[optB88-vdW//rev-vdW-DF2] reaction cyclo[CH2CH2CHCHCH]* → CpH* + H* on Mo/Si-terminated tetragonal MoSi2(110) (remark: the same calculation in rev-vdW-DF2 missed its lab check): ETS − EIS, with the adsorbed reactant as initial state = 0.48 eV
[r²SCAN on r²SCAN+rVV10 geometries] unsupported 6-cation-layer HfO2 (111) slab cleaved from the monoclinic P21/c phase, gadolinium doping in the outermost cation plane, 2 Gd in place of Hf plus 1 O vacancy per 49 Å², bare surfaces (remark: not checked against measurements): solution energy with chemical potentials set by bixbyite-type Gd2O3 and m-HfO2 = -0.407 eV per Gd, E_vac offset change vs. undoped film (dopant-side face − far face) = -0.32 eV